## scandium cobalt gallium germanide (Sc3CoGa3Ge2) (P-62m), +1.5% uniaxial deformation along [1-100]
MS-B86bl results
N(E) within ~0.2 eV of EF: 0.300 states/eV per atom